{"formula": "interstitial H near the interface of amorphous La2O3 on amorphous SiO2", "case": "2.8 Å into the amorphous La2O3 from interface 1, bonded to 1 La + 1 O at charge +1, bonded to 4 La at charge -1", "xc": "TASK", "remark": "one site in one model; a metastable level in HSE06; the H stays a proton, with its electrons on the stack's own atoms; not converged with the cell's size; its depth differs with its charge; the same calculation in HSE06 missed its lab check", "thermodynamic transition level ε(0/-1) relative to the valence band maximum of amorphous La2O3 [eV]": 1.25}
{"formula": "near-interfacial V_O in an amorphous La2O3/HfO2 bilayer, both layers amorphous", "case": "distance to interface 1 = 1.3 Å, in a-HfO2, nearest neighbors 3 × Hf, 1 × La", "xc": "HISS", "remark": "one site in one model; the glass itself may hold the carrier; the defect moves or rebonds away from this site; a lower structure may be missing; the same calculation in HSE06 missed its lab check", "thermodynamic transition level ε(+2/0) relative to the valence band maximum of amorphous La2O3 [eV]": 4.42}